the reaction SiHF3* → SiHF2* + F* on Si-terminated HfSi(210) (axes b < c < a) by rev-vdW-DF2 => stretched Si-F bond length in the TS geometry (bond breaking) 2.12 Å, abs(ν_imag) at the TS, rigid slab 117 cm⁻¹, net QTAIM charge on the adsorbate in the transition state -1.18 e, ZPE correction to the forward barrier -0.02 eV